Calculated properties

GLLB-SC predicts that SnZnS2 (P-6m2) has a hole eff. mass (directional harmonic avg.) of 0.507 m_0.
r2SCAN gives Cs2AgSbCl6 double perovskite (Fm-3m) a hole eff. mass (directional harmonic avg.) of 0.406 m_0.
PBEsol predicts that SrAl2TiO6 (R32) (at 1.5 GPa) has a hole eff. mass (directional harmonic avg.) of 1.331 m_0.
WC gives Tl2ClI (Amm2) a hole eff. mass (directional harmonic avg.) of 0.349 m_0.